Calculated properties

[r2SCAN+rVV10] Q³ α-cristobalite SiO2(101) surface (4.9 SiOH nm⁻²), band of the antisymmetric deformation of CH3 bonded to Si (6 modes per cell) at the reacting site before the step O-SiMe3* + ZnEt2 → O-ZnEt* + SiMe3Et (earlier: SiMe3(NMe2) binds at O-H and loses NMe2 as HNMe2), supercell cross-section 1.6 nm² (remark: such values missed their lab check in r2SCAN+rVV10): ω_harm (lowest mode of the band) = 1434 1/cm, highest harmonic frequency in the band = 1465 1/cm, harmonic wavenumber for polarization perpendicular to the surface = 1460 1/cm, harmonic vibrational wavenumber for polarisation in the surface plane = 1449 1/cm
[r2SCAN+rVV10] pristine Ru(0001), band of the umbrella of CH3 bonded to C (4 modes per cell) at the reacting site after the step SiH3(NiPr2) → SiH3* + NiPr2*, supercell cross-section 1.0 nm² (remark: such values missed their lab check in r2SCAN+rVV10; the product may have lower forms): ω_harm (lowest mode of the band) = 1364 1/cm, highest harmonic frequency in the band = 1394 1/cm
[r2SCAN+rVV10] β-Si3N4(0001) functionalized with NH2 at 6.0/nm² and NH at 6.0/nm², band of the antisymmetric C-H stretch of CH2 bonded to C and Ru (2 modes per cell) at the reacting site after the step Ru(dmbd)(CO)3 → Ru(dmbd)(CO)2* + CO (dmbd = 2,3-dimethylbutadiene), supercell cross-section 1.5 nm² (remark: such values missed their lab check in r2SCAN+rVV10; the product may have lower forms): ω_harm (lowest mode of the band) = 3155 1/cm, highest harmonic frequency in the band = 3185 1/cm
[r2SCAN+rVV10] Si(001)-(2×1) surface terminated with hydrogen except at the reaction site, band of the Si-Cl stretch of Cl bonded to Si (2 modes per cell) at the reacting site after the step SiH2Cl2(g) → SiH2Cl* + Cl* (at the two atoms of one dimer (bare Si and bare Si)), supercell cross-section 2.4 nm² (remark: the product may have lower forms): ω_harm (lowest mode of the band) = 526 1/cm, highest harmonic frequency in the band = 542 1/cm
[r2SCAN+rVV10] pristine Ir(111), band of the Hf-Cl stretch of Cl bonded to Hf (2 modes per cell) at the reacting site after the step HfCl4 → HfCl3* + Cl*, supercell cross-section 1.0 nm² (remark: such values missed their lab check in r2SCAN+rVV10; the product may have lower forms): ω_harm (lowest mode of the band) = 360 1/cm, highest harmonic frequency in the band = 364 1/cm
[r2SCAN+rVV10] Ge(100)-p(2×2) (clean, buckled dimers), band of the antisymmetric deformation of CH3 bonded to N (mixed with the umbrella of CH3 bonded to N; 16 modes per cell) at the reacting site after the step Hf(NMe2)4 → Hf(NMe2)3* + NMe2*, supercell cross-section 1.3 nm² (remark: the product may have lower forms): ω_harm (lowest mode of the band) = 1430 1/cm, highest harmonic frequency in the band = 1502 1/cm, harmonic wavenumber for polarization perpendicular to the surface = 1478 1/cm, harmonic vibrational wavenumber for polarisation in the surface plane = 1457 1/cm
[r2SCAN+rVV10] hydroxylated α-Al2O3(0001) (15.3 bridging OH/nm²), band of the bend of CH bonded to two C and Ru (the 4th highest in wavenumber of 5 such; 2 modes per cell) at the reacting site after the step O-H* + Ru(EtCp)2 → O-Ru(EtCp)* + EtCpH, supercell cross-section 1.4 nm² (remark: such values missed their lab check in r2SCAN+rVV10; the product may have lower forms): ω_harm (lowest mode of the band) = 871 1/cm, highest harmonic frequency in the band = 902 1/cm, harmonic wavenumber for polarization perpendicular to the surface = 889 1/cm, harmonic vibrational wavenumber for polarisation in the surface plane = 897 1/cm
[r2SCAN+rVV10] OH/H-terminated AlN(10-10) (one OH on each surface Al, one H on each surface N), band of the torsion of CH3 bonded to N (mixed with the skeletal bend at Hf bonded to three N and two O; 3 modes per cell) at the reacting site after the step O-H* + Hf(NMe2)4 → O-Hf(NMe2)3* + HNMe2, supercell cross-section 0.9 nm² (remark: noisy force constants; the product may have lower forms; less sure, as it couples to atoms that were held): ω_harm (lowest mode of the band) = 307 1/cm, highest harmonic frequency in the band = 336 1/cm, harmonic wavenumber for polarization perpendicular to the surface = 315 1/cm, harmonic vibrational wavenumber for polarisation in the surface plane = 334 1/cm